DFT results

Rh2 Th1 (P63/mmc)
functional: PBEsol + spin-orbit coupling
electron phonon coupling lambda: 0.23
three lowest branches share of lambda: 34 %
superconducting temperature: 0.00 K
superconducting temperature anisotropic: 0.00 K
Sommerfeld coefficient with phonon enhancement: 2.2 mJ/(K² mol of formula units)
states of both spins at Fermi level: 0.26 per eV per atom

Nb1 Pd1 Si1 (Pnma)
functional: r2SCAN meta-GGA
electron phonon coupling lambda: 0.55
three lowest branches share of lambda: 17 %
superconducting temperature: 2.2 K
superconducting temperature anisotropic: 2.3 K
superconducting temperature by McMillan's formula: 2.4 K
superconducting temperature by Allen and Dynes formula: 2.4 K

BiPdSe (P213)
functional: r2SCAN meta-GGA
electron phonon coupling lambda: 0.40
three lowest branches share of lambda: 10 %
superconducting temperature: 0.21 K
superconducting temperature anisotropic: 0.23 K
superconducting temperature by McMillan's formula: 0.25 K
superconducting temperature by Allen and Dynes formula: 0.25 K
lab value: superconducting temperature 1 K

Fe2C (Pnnm)
functional: DFT (PBEsol)
electron phonon coupling lambda (carriers by spin, minority): 0.76
transport electron phonon coupling (carriers by spin, minority): 0.83

Hf1 Pt1 Ru1 Zn1 (F-43m)
functional: r2SCAN meta-GGA
electron phonon coupling lambda: 0.05
three lowest branches share of lambda: 49 %
superconducting temperature: 0.00 K
superconducting temperature anisotropic: 0.00 K
Sommerfeld coefficient with phonon enhancement: 0.81 mJ/(K² mol of formula units)
states of both spins at Fermi level: 0.08 per eV per atom

Ni1 P1 Zr2 (P21/m)
functional: r2SCAN meta-GGA
electron phonon coupling lambda: 0.36
three lowest branches share of lambda: 19 %
superconducting temperature: 0.13 K
superconducting temperature anisotropic: 0.14 K
superconducting temperature by McMillan's formula: 0.15 K
superconducting temperature by Allen and Dynes formula: 0.15 K

Al2 Sn2 Sr3 (Immm)
functional: PBEsol + spin-orbit coupling
electron phonon coupling lambda: 0.28
three lowest branches share of lambda: 14 %
superconducting temperature: 0.00 K
superconducting temperature anisotropic: 0.00 K
Sommerfeld coefficient with phonon enhancement: 6.2 mJ/(K² mol of formula units)
states of both spins at Fermi level: 0.29 per eV per atom

Ba1 P12 Ru4 (Im-3)
functional: r2SCAN meta-GGA
electron phonon coupling lambda: 0.23
three lowest branches share of lambda: 7 %
superconducting temperature: 0.00 K
superconducting temperature anisotropic: 0.00 K
Sommerfeld coefficient with phonon enhancement: 9.5 mJ/(K² mol of formula units)
states of both spins at Fermi level: 0.19 per eV per atom

Ag1 Al2 Zn1 (R-3m)
functional: r2SCAN meta-GGA
electron phonon coupling lambda: 0.40
three lowest branches share of lambda: 35 %
superconducting temperature: 0.26 K
superconducting temperature anisotropic: 0.30 K
superconducting temperature by McMillan's formula: 0.32 K
superconducting temperature by Allen and Dynes formula: 0.32 K

shandite-type Ni3Sn2S2 (R-3m)
functional: r2SCAN meta-GGA
electron phonon coupling lambda: 0.38
three lowest branches share of lambda: 21 %
superconducting temperature: 0.17 K
superconducting temperature anisotropic: 0.19 K
superconducting temperature by McMillan's formula: 0.19 K
superconducting temperature by Allen and Dynes formula: 0.19 K

Sc1 Si3 (Cmcm)
functional: r2SCAN meta-GGA
electron phonon coupling lambda: 0.47
three lowest branches share of lambda: 14 %
superconducting temperature: 1.4 K
superconducting temperature anisotropic: 1.7 K
superconducting temperature by McMillan's formula: 1.6 K
superconducting temperature by Allen and Dynes formula: 1.6 K

scandium monosilicide (Pnma)
functional: r2SCAN meta-GGA
electron phonon coupling lambda: 0.22
three lowest branches share of lambda: 17 %
superconducting temperature: 0.00 K
superconducting temperature anisotropic: 0.00 K
Sommerfeld coefficient with phonon enhancement: 2.6 mJ/(K² mol of formula units)
states of both spins at Fermi level: 0.45 per eV per atom